Calculated properties

| Crystal | Space group | System | Method | Remark | Lattice parameter a [Å] | c-axis lattice parameter [Å] | Average nearest-neighbor distance at the 12-coordinate dopant site [Å] | Relative change in mean atomic volume [%] |
|---|---|---|---|---|---|---|---|---|
| VFeIrRh | I4̄m2 | Fe-site Al, 1 out of 8 | GGA-PBEsol | doubtful | 3.813 | 7.126 | 2.676 | 0.691 |